First-principles data

r2SCAN meta-GGA run on K3Ca2TaO6 [C2/m] finished: calculated density = 4.40 g/cm^3, signed distance to the hull of all other phases (positive above) = -4 meV/atom, cohesive energy (E_coh) = 5.36 eV/atom
DFT (PBEsol) run on TaBe [Cmcm] finished: calculated density = 12.29 g/cm^3, signed distance to the hull of all other phases (positive above) = 23 meV/atom, N(E_F) = 0.66 per eV per atom
r²SCAN+rVV10 run on Ag16Cd7Ge8WTe8Se24 [P1] finished: calculated density = 5.91 g/cm^3, signed distance to the hull of all other phases (positive above) = 89 meV/atom, cohesive energy (E_coh) = 3.14 eV/atom
r2SCAN meta-GGA run on cubic BaZrO3 [Pm-3m], NM calculation finished: calculated density = 6.18 g/cm^3, cohesive energy (E_coh) = 6.85 eV/atom; vs experimental value: BaZrO3 (cubic, Pm-3m): density = 6.26 g/cm³ (theoretical density)
r2SCAN meta-GGA run on LaYSe3 [Cmcm] finished: calculated density = 5.57 g/cm^3, signed distance to the hull of all other phases (positive above) = -1 meV/atom, cohesive energy (E_coh) = 5.41 eV/atom
r²SCAN+rVV10 run on KBaNbS4 [Pnma] finished: calculated density = 3.30 g/cm^3, signed distance to the hull of all other phases (positive above) = -30 meV/atom, cohesive energy (E_coh) = 4.86 eV/atom
r2SCAN meta-GGA run on Gd2AsO5 [P4/n] finished: calculated density = 7.60 g/cm^3, signed distance to the hull of all other phases (positive above) = 41 meV/atom, cohesive energy (E_coh) = 6.04 eV/atom
vdW-DF-cx run on TiNF [Pmmn] finished: calculated density = 3.78 g/cm^3, signed distance to the hull of all other phases (positive above) = 84 meV/atom
r2SCAN meta-GGA run on B1 HfN, NM calculation finished: calculated density = 13.80 g/cm^3, cohesive energy (E_coh) = 7.45 eV/atom, N(E_F) = 0.298 per eV per atom; vs experimental value: HfN (Fm-3m): density = 14 g/cm³; HfN (cubic, Fm-3m): cohesive energy = 7.57 eV per atom (atomization energy from thermochemical data at 298 K)
rev-vdW-DF2 run on Ca2SeI2 [R-3m] finished: calculated density = 4.09 g/cm^3, signed distance to the hull of all other phases (positive above) = 12 meV/atom
r2SCAN meta-GGA run on UMg3Ir4 [P4/mmm] finished: calculated density = 13.95 g/cm^3, signed distance to the hull of all other phases (positive above) = -22 meV/atom, cohesive energy (E_coh) = 5.42 eV/atom, N(E_F) = 0.35 per eV per atom
r²SCAN+rVV10 run on Ce4SnSb2 [I-42d] finished: calculated density = 6.94 g/cm^3, signed distance to the hull of all other phases (positive above) = -2 meV/atom, cohesive energy (E_coh) = 4.85 eV/atom, N(E_F) = 0.66 per eV per atom
r2SCAN meta-GGA run on Bi2(SeO3)2(SeO4) [C2/c] finished: calculated density = 6.00 g/cm^3, signed distance to the hull of all other phases (positive above) = -21 meV/atom, cohesive energy (E_coh) = 3.69 eV/atom
r²SCAN+rVV10 run on NaCo2Si3 [Cmcm] finished: calculated density = 4.45 g/cm^3, signed distance to the hull of all other phases (positive above) = 107 meV/atom, cohesive energy (E_coh) = 4.53 eV/atom, N(E_F) = 0.42 per eV per atom
r2SCAN meta-GGA run on K2SiN2 [Ibam] finished: calculated density = 2.71 g/cm^3, signed distance to the hull of all other phases (positive above) = 5 meV/atom, cohesive energy (E_coh) = 3.89 eV/atom
DFT (PBEsol) run on Sc2CO [R-3m] finished: calculated density = 4.19 g/cm^3, signed distance to the hull of all other phases (positive above) = 25 meV/atom, N(E_F) = 0.08 per eV per atom
r²SCAN+rVV10 run on LaAgCdAs2 [P3m1] finished: calculated density = 7.06 g/cm^3, signed distance to the hull of all other phases (positive above) = -12 meV/atom, cohesive energy (E_coh) = 3.80 eV/atom
r2SCAN meta-GGA run on wurtsalt ZnZrN2 finished: calculated density = 6.24 g/cm^3, signed distance to the hull of all other phases (positive above) = -57 meV/atom, cohesive energy (E_coh) = 5.31 eV/atom
r2SCAN meta-GGA run on Ni2TiAl [Fm-3m] finished: calculated density = 6.39 g/cm^3, signed distance to the hull of all other phases (positive above) = -53 meV/atom, cohesive energy (E_coh) = 5.03 eV/atom, N(E_F) = 0.83 per eV per atom; vs experimental value: density = 6.38 g/cm³ (DO3)
PBE0 run on Sr7Mg16InO24 [Fmm2] finished: calculated density = 4.26 g/cm^3, signed distance to the hull of all other phases (positive above) = 117 meV/atom
r2SCAN meta-GGA run on BaZn11 [I41/amd] finished: calculated density = 7.17 g/cm^3, signed distance to the hull of all other phases (positive above) = 28 meV/atom, cohesive energy (E_coh) = 1.70 eV/atom, N(E_F) = 0.18 per eV per atom
r2SCAN meta-GGA run on Ni8Al [I4/mmm] finished: calculated density = 8.56 g/cm^3, signed distance to the hull of all other phases (positive above) = 24 meV/atom, cohesive energy (E_coh) = 4.70 eV/atom, N(E_F) = 0.85 per eV per atom
r2SCAN meta-GGA run on V2Pd3 [I4/mmm] finished: calculated density = 9.60 g/cm^3, signed distance to the hull of all other phases (positive above) = 35 meV/atom, cohesive energy (E_coh) = 4.58 eV/atom, N(E_F) = 1.05 per eV per atom
r²SCAN+rVV10 run on KAgBi2O4 [C2] finished: calculated density = 7.79 g/cm^3, signed distance to the hull of all other phases (positive above) = 63 meV/atom, cohesive energy (E_coh) = 3.74 eV/atom